Calculated properties

| compound | symmetry | method | net magnetic moment [μB per atom] |
|---|---|---|---|
| Ta3MoB4 | Pmm2 | DFT-PBE | 0.00 |
| TiNaO2F | Pna21 | DFT-r2SCAN | 0.00 |
| Zn2CaAs2 | P-3m1 | DFT-PBE | 0.00 |
| BiSrO2Br | I4mm | optB86b-vdW | 0.00 |